Simulation summary

Compound	Theory	Remark	E_a relative to separately adsorbed reactants [eV]
reaction HF* + O* → OH* + F* on Al/Cu-terminated θ-CuAl2(101)	rev-vdW-DF2	this method missed its lab check	0.02
NH3* + O* → NH2* + OH* on Si-terminated Mo5Si3(110)	rev-vdW-DF2	this method missed its lab check; the barrier may be too low, as DFT didn't follow the whole path	0.88